DFT results

Na2VCl4 (#65) by r²SCAN+U → minimum vanadium–chlorine bond distance d_min 2.51 Å, minimum sodium–chlorine bond distance d_min 2.76 Å
ordered BaIrGe0.5Si0.5 (#99) by r²SCAN+rVV10 → minimum iridium–silicon bond distance d_min 2.38 Å, minimum iridium–germanium bond distance d_min 2.47 Å, minimum barium–germanium bond distance d_min 3.31 Å, minimum barium–silicon bond distance d_min 3.37 Å